At the r2SCAN+rVV10 shifted to the HSE06 gap level, K2TbTmS4 in P2/m shows a long-wavelength index of refraction of 2.16, an electronic dielectric constant of 4.67, a refractive index n (λ = 589 nm) of 2.26, an optical anisotropy Δn in the long-wavelength limit of 0.102, an optical anisotropy Δn (589 nm) of 0.129 and an Abbe no. of 16.
According to r2SCAN+U, Li₅MnCl₈ in #65 has a volume per atom of 19 Å³/atom.
According to r²SCAN, α-Cu₂As₂O₇ has a bulk modulus B_0 of 77 GPa.
According to r²SCAN, LuNiGa₂ in #63 has an electron occupation of the 5d subshell per lutetium atom of 2.3, a centre of gravity of the occupied Lu 5d states with respect to the Fermi energy of -2.81 eV, an electron occupation of the 4f subshell per lutetium atom of 14, a centre of gravity of the occupied Lu 4f states with respect to the Fermi energy of -4.77 eV, an electron occupation of the 3d subshell per nickel atom of 8.8 and a centre of gravity of the occupied Ni 3d states with respect to the Fermi energy of -2.03 eV.
According to r2SCAN+rVV10, BaAgBi in P63/mmc has an average Bader volume of Ba of 28.9 Å3, an average Bader volume of Ag of 27.6 Å3 and an average Bader volume of Bi of 41.5 Å3.
At the r²SCAN level, YNiPtGa in P63mc shows a real part of the dielectric function at 633 nm of -5.4 and an imaginary permittivity ε″ at 633 nm of 14.
At the r2SCAN+U shifted to the HSE06 gap level, CdNi(SO₄)₂ in #164 shows a long-wavelength index of refraction of 1.70, an electronic dielectric constant of 2.87, a refractive index n (λ = 589 nm) of 1.71, an optical anisotropy Δn in the long-wavelength limit of 0.026, an optical anisotropy Δn (589 nm) of 0.028 and an Abbe no. of 61.
According to r2SCAN+rVV10 shifted to the HSE06 gap, Sn2P2O7 in C2/c has a long-wavelength index of refraction of 1.95, an electronic dielectric constant of 3.79, a refractive index n (λ = 589 nm) of 2.04, an optical anisotropy Δn in the long-wavelength limit of 0.200, an optical anisotropy Δn (589 nm) of 0.293 and an Abbe no. of 12.
At the r²SCAN level, Sr₂GeSi₂ in #12 shows an E_f of -0.5 eV/atom.
According to r²SCAN, Ti₂Ta₂Rh in #139 has a spectral width of the hyperbolic regime of 0.00 eV and a mean imaginary part of the interband dielectric function from 800 to 2500 nm of 54.
According to r2SCAN+rVV10, LiTlZrBr₆ in #163 has a volume per atom of 32 Å³/atom.
At the r²SCAN level, YTh3P4 in Pm-3m shows an interband contribution to ε_2 at 0.5 eV of 10, an interband contribution to ε_2 at 0.75 eV of 2.0, an interband contribution to ε_2 at 1 eV of 1.2, an interband contribution to ε_2 at 1.25 eV of 1.1, an interband contribution to ε_2 at 1.5 eV of 0.82 and an interband contribution to ε_2 at 2 eV of 2.8.
At the r2SCAN+rVV10 shifted to the HSE06 gap level, C₆H₁₁BrN₂O in #2 shows a direct-transition absorption onset at α = 1 × 10⁴ cm⁻¹ of 3.93 eV, a computed energy difference ΔE (absorption onset minus band gap) of 0.08 eV, a direct-transition absorption onset at α = 10 × 10⁴ cm⁻¹ of 3.99 eV, a direct-transition absorption coefficient α(589 nm) of 0.00 per μm and a η_max of an ideal 0.5 μm thick solar cell (direct transitions only) of 0.1 %.
According to r²SCAN, Sr₂Ru₇B₈ in #84 has a C_abs/V of a small sphere in water (400–700 nm) of 11 μm²/μm³ and a C_abs/V of a small sphere in water (700–1350 nm) of 4.9 μm²/μm³.
At the r²SCAN level, V4W3Mo4 in I4/mmm shows an electron occupation of the 3d subshell per vanadium atom of 3.9, a centre of gravity of the occupied V 3d states with respect to the Fermi energy of -1.58 eV, an electron occupation of the 5d subshell per tungsten atom of 4.9, a centre of gravity of the occupied W 5d states with respect to the Fermi energy of -2.61 eV, an electron occupation of the 4d subshell per molybdenum atom of 5.3 and a centre of gravity of the occupied Mo 4d states with respect to the Fermi energy of -2.45 eV.
According to r²SCAN, Ta₃V₄Sn in #123 has a magnitude of the V spin magnetic moment with spin-orbit coupling of 1.28 Bohr magnetons.
According to r2SCAN+rVV10, C₁₀H₁₄N₄O₂ in #9 has an effective mass of electrons of 3.40 mₑ.
According to r2SCAN+rVV10 shifted to the HSE06 gap, Ba(AsF6)2 in P-1 has a long-wavelength index of refraction of 1.47, an electronic dielectric constant of 2.17, a refractive index n (λ = 589 nm) of 1.48, an optical anisotropy Δn in the long-wavelength limit of 0.011, an optical anisotropy Δn (589 nm) of 0.011 and an Abbe no. of 100.
At the r2SCAN+U level, A-site-ordered perovskite YbCu₃Mn₄O₁₂ shows a volumetric mass density of 6.79 g/cc.
At the r2SCAN+rVV10 level, Pb₂CdO₂BrCl in #8 shows a m_h* along b of 1.2 mₑ, a m_h* (4° from a) of 1.4 mₑ and a hole mass 4° off the ab-plane normal of 1.6 mₑ.
According to r²SCAN, CsY(BH4)4 in I41/a has a computed E_g^dir of 6.57 eV.
At the r2SCAN+rVV10 level, C₁₈H₁₆N₄O₂S in #1 shows an effective mass of electrons of 7.50 mₑ.
According to r²SCAN, Nb₂Ru₃Ge₂ in #160 has a dE_g/dP of -3.4 meV/GPa, a computed band gap volume deformation potential of 0.76 eV, a computed dE_g^dir/d ln V of 1.24 eV and a bulk modulus (K) of 224 GPa.
According to r2SCAN+U, Gd₂FeSbO₇ in #74 has an effective mass of electrons of 3.60 mₑ.